Crystal	Symmetry	System	Theory	Tensile surface stress averaged over directions [N/m]
(100) cubic ordered Cd0.25Zn0.75Se surface	P-43m	top layer half a plane of Zn, then 2 Se	r2SCAN meta-GGA	-0.2
(110) tetragonal platinum(II) oxide surface	-	top layer half a plane of O, then Pt	r2SCAN meta-GGA	2.0
(114) tetragonal ordered Mg0.75Cd0.25Te surface	P-4m2	top layer Mg3CdTe4, then Mg3CdTe4	r2SCAN+rVV10	0.2
tetragonal Ce2O2Te (cerium oxytelluride)	I4/mmm	(001)-oriented surface, top layer half a plane of Te, then Ce	r2SCAN meta-GGA	0.2
(40-1) monoclinic BiInS surface	C2/m	top layer Bi, then InS	r2SCAN+rVV10	0.4
Ba2PdP3	P21/c	(010) surface, ending in P over PdP2	r2SCAN+rVV10	0.2
(001) tetragonal CaCo2Ge2 surface	I4/mmm	top layer half a plane of Ca, then Ge	r2SCAN meta-GGA	0.4
(111) cubic Ir2MnGa surface	Fm-3m	top layer half a plane of Ga, then Ir	r2SCAN meta-GGA	1.5